According to HSE06, the (Ga_Mg + Sc_Mg) complex in periclase (magnesia) (charge +1, spin 1/2, about C2v symmetry, nucleus: Mg with 6 O at 2.07 to 2.11 Å, 4.24 Å from the atom with the most spin, mean of 2 alike) (remark: this charge is never the stable one; the isotropic part lacks core polarization) has an isotropic HFCC of magnesium-25 of -6.15 MHz and an axial component b of the ²⁵Mg hyperfine tensor (A∥ = A_iso + 2b) of -0.33 MHz.